DFT results

## BiInF₆ [R3̄]
DFT (LDA) results
direction-averaged hole mass mh (harmonic mean): 1.279 m_e

## ZrNb₃C₄ [R3̄m], point defect Si_C (next to 3 Nb and 3 Zr), 1 out of 16
BEEF-vdW results
average DOS within approximately ±0.4 eV of the Fermi level: 0.350 states/eV per atom

## LaPtRhGe₂ (100) [P4/nmm], film 4.3 angstroms in thickness
r²SCAN+SOC results
work function Φ: 3.90 eV

## Ag3SnSe3 [R-3]
SOGGA results
average DOS within approximately ±0.4 eV of the Fermi level: 0.328 states/eV per atom

## YPt₃P [Pm], neutral point defect Yᵢ, 30-atom host supercell, chemical potentials taken from the elemental phases
DFT-r2SCAN results
E_form: 0.97 eV

## tungsten monoboride [C2/c], point defect Pt_W, 1 out of 14
DFT-HSE06 results
average DOS within approximately ±0.4 eV of the Fermi level: 0.294 states/eV per atom

## Ti₂Cu₃Si (101̄0) [P6₃/mmc], film 12.6 angstroms in thickness
DFT-r2SCAN results
E_surf: 2.04 J/m²

## MnNi₅ [P6̄2m]
DFT-PBEsol results
E_f: -0.02 eV/atom

## BaRh4Sn6 [I-42m], (001) surface, 9.6 Å film
DFT-PBEsol results
work function Φ: 4.33 eV

## chalcopyrite copper gallium telluride [I4̄2d], point defect Ge_Cu, 1 out of 16
DFT-r2SCAN results
unit-cell edge length a: 6.071 angstrom
c-axis lattice parameter: 12.09 angstrom
average distance from the dopant site to its 4 nearest neighbors: 2.866 angstrom
volume change per atom: 1.948 %

## KZrSe₂F [P2₁/m]
r²SCAN+SOC results
remark: doubtful
electron effective mass: 0.78 m_e

## Cu₂SnS₂Se (110) [Cmc2₁], film 11.6 angstroms in thickness
optB86b-vdW results
valence band maximum below the vacuum level: 5.10 eV